| Compound | Space group | System | Theory | Remark | Result | measured |
|---|---|---|---|---|---|---|
| NaNdSe2 | R-3m | - | PBEsol | - | unit-cell edge length a 4.224 Å; c-axis length 20.42 Å; theoretical density 5.134 g cm⁻³; mean nearest-neighbour distance 2.943 Å; minimum nearest-neighbour distance 2.911 Å | a = 4.25, c = 20.82 Å (α-NaFeO2 type, hexagonal axes) |
| Mg3Y3Au2Cu | P31m | V_Au^{0}, 27-atom cell | HSE06 | - | density of states N(E) averaged over approximately EF ± 0.4 eV 0.624 states/eV per atom | - |
| FeIr3Ga2 | P4/mmm | - | r2SCAN | - | magnetization M 0.7 Bohr magnetons per atom | - |
| LaIrCoSi2 | I-4m2 | - | PBEsol | - | density of states N(E) averaged over approximately EF ± 0.4 eV 0.570 states/eV per atom | - |
| Zn3S2Te | P3m1 | (11-20) facet, 7.9 Å film | HSE06 | - | theoretical band-gap energy 2.8 eV | - |
| YCu6O8 | Fm-3m | V_O^{0}, 60-atom cell, from the pure elements | LDA | doubtful: it includes the strain energy of another functional's geometry | formation enthalpy 2.7 eV | - |
| Y6NiSn2 | P-62m | Pb_Sn, 1 in 6 | TM | - | density of states N(E) averaged over approximately EF ± 0.4 eV 1.327 states/eV per atom | - |
| NbCoCuIn | F-43m | (110) facet, 8.7 Å film | PBEsol | - | specific surface energy 1.9 J/m^2 | - |